Calculated properties

Mg₂Zn₂Sn₃HgTe₈ (space group C2) was studied in PET-OMAD-S (machine-learned potential) (remark: doubtful: the cell and its end members may not have kept one structure), where its E_mix (ref. MgZnHg₂Te₄ and MgZnSn₂Te₄, both I4̄2m) equals 7.397 meV/atom.